First-principles data

Within DFT (PBEsol), orthorhombic Na2LiF3 (space group Immm) is found to have a mean distance from Na to its 6 nearest neighbours of 2.265 Å.